Simulation summary

RPBE//r2SCAN+rVV10 predicts that the reaction O-MoCl4* + Si2H6 → O-MoHCl3* + SiH2(SiH3)Cl (ligand swap with a co-reactant; following O-H* + MoCl5 → O-MoCl4* + HCl; the grafted Mo is bonded to one O of the surface) on α-cristobalite SiO2(101) with 4.9 single Si-OH groups per nm² (slab model with a 1.63 nm² lateral cell) (remark: not checked against measurements) has a ΔE‡ (from the adsorbed state) of 0.82 eV, an ETS − E(separated reactants) of 1.04 eV, a reverse activation energy from the adsorbed products of 0.64 eV and an energetic span of the reaction path, desorption included (largest rise from any state to a later one) of 1.04 eV. HSE06-D3(BJ)//r2SCAN+rVV10 gives the reaction Si2H6 → SiH3* + SiH3* on bare Si(100) slab with buckled Si–Si dimers in p(2×2) periodicity (1.18 nm² of surface per supercell) (remark: r2SCAN+rVV10 missed its lab check on barriers; a lower path may exist; an approximate top, which may be no true saddle) a barrier height measured from the adsorbed state of 0.80 eV and an energy of the transition state with respect to the separated reactants of -0.04 eV.